Zr2N2O (I4/mmm, #139) / PBEsol / formation energy -2.2 eV per atom
Sr2PbSnO6 (P2_1/c, #14), at 12 GPa / PBEsol / volume 13 Å³ per atom
Mg2CdS2Se (Cmc21) / PBEsol / volume 24 Å³ per atom
Ti3Co2Cu (P4/mmm, #123) / optPBE-vdW / density of states within about 0.4 eV of the Fermi level 1.242 states/eV per atom / spin polarisation near the Fermi level 9.88 % / largest spin moment on one atom 0.651 μB
Ti2SSe3 (Pm, #6) / rVV10 / density of states within about 0.2 eV of the Fermi level 0.272 states/eV per atom
Sr3SSe2 (P-3m1), +1% uniaxial strain along [1-100] / optB86b-vdW / energy relative to the unstrained cell 0.563 meV/atom / uniaxial stress, positive in tension 0.664 GPa
MoSTe (R3m), +2% biaxial strain in the (0001) plane, other dimensions held / evGW0@r²SCAN (remark: doubtful: the step to a band edge, which was taken from another method's bands, may not hold here) / theoretical band gap 0.7 eV
TiCo2Al2 (I4/mmm, #139) / PBEsol / elastic constant C13 137.3 GPa / elastic constant C33 182.2 GPa / elastic constant C44 135.8 GPa / largest spin moment on one atom 1.316 μB / Poisson's ratio (Hill average) 0.284 / longitudinal speed of sound in a polycrystal 6.744 km/s
Fe4Pt5 (I4/mmm, #139) / PBEsol / density 16.20 g/cm³ / mean distance to the nearest neighbour 2.615 Å / lattice constant a 8.038 Å / lattice constant c 3.805 Å / mean distance from the Pt site to its 12 nearest neighbours 2.697 Å
Ta3Ti3Ge2Si (P-62m, #189) / PBEsol / volume 16 Å³ per atom
HfAuCu4 (F-43m, #216), at 2 GPa / PBEsol / volume 13 Å³ per atom
BeHg2ZnTe4 (R3m, #160), biaxially strained by -1.2% in the (10-10) plane / GW (G0W0@r²SCAN) / theoretical band gap 0.9 eV
Pb4Se2STe (Cm, #8), +2% uniaxial strain parallel to [001] / PET-MAD-S 1.6 (machine-learned potential) / volume 30 Å³ per atom
CsSbS2 (R-3m, #166) / PBEsol / bulk modulus 43 GPa
BaNi2Ga2 (I4/mmm, #139) / LDA / density of states within about 0.2 eV of the Fermi level 0.639 states/eV per atom
B20 PdAl, +1.5% shear, axes [110] and [001] / r²SCAN / density of states within about 0.2 eV of the Fermi level 0.255 states/eV per atom / energy relative to the unstrained cell 0.721 meV/atom / shear stress 1.083 GPa